Computed values

Si (space group Fd-3m, cubic), B_i at the interstitial-type Frank partial, Burgers vector 1/3⟨111⟩, line along ⟨110⟩, fault plane (111), core structure: 5/7 ring, with every atom fourfold, one defect per 15.4 Å of line | r²SCAN | distance from B to its nearest atom (in the bulk, charge +1) 2.02 Å | Löwdin charge of B (in the bulk, charge +1) -0.68 e
CSi (space group P6_3mc, hexagonal), C-site B at the C-core 30° partial (Shockley type, basal plane), 4H polytype, Burgers vector 1/3⟨1-100⟩, line along ⟨11-20⟩, glide plane (0001), core structure: glide set, with its core atoms paired along the line, one defect per 12.3 Å of line | r²SCAN | distance from B to its nearest atom (at the core, charge -1) 1.79 Å | Löwdin charge of B (at the core, charge -1) -0.78 e | distance of its best site from the core's centre (charge -1) 0.5 Å | excess Voronoi volume of its best site in the clean core (charge -1) -4.3 %